{"formula": "magnesium imide (MgNH)", "sg": "P3m1, #156", "xc": "DFT (r2SCAN)", "magnetic moment [μ_B/atom]": 0.0}